DFT results

* MgZn3Se4 in I-42m: HSE06 with spin-orbit coupling where it matters, at 300 K density-of-states mass of the holes in HSE06 1.19 mₑ
* CdSb-type ZnAs: HSE06 with spin-orbit coupling where it matters, at 300 K density-of-states mass of the holes in HSE06 0.55 mₑ
* Cd₃BeSe₄ in I-42m: HSE06 with spin-orbit coupling where it matters, at 300 K density-of-states mass of the holes in HSE06 0.64 mₑ
* neodymium orthoferrite (NdFeO₃), carriers: holes: HSE06 with spin-orbit coupling where it matters, at 300 K (remark: without spin-orbit coupling) density-of-states mass of the holes in HSE06 1.83 mₑ
* ordered GeTe₀.₇₅Se₀.₂₅ in P2/c: HSE06 with spin-orbit coupling where it matters, at 300 K density-of-states mass of the holes in HSE06 0.20 mₑ
* CaZn₂N₂ in P-3m1: HSE06 with spin-orbit coupling where it matters, at 300 K density-of-states mass of the holes in HSE06 1.30 mₑ
* MgHg₂CdS₄ in I-42m: HSE06 with spin-orbit coupling where it matters, at 300 K density-of-states mass of the holes in HSE06 1.65 mₑ
* antifluorite Mg₂Ge: HSE06 with spin-orbit coupling where it matters, at 300 K density-of-states mass of the holes in HSE06 0.78 mₑ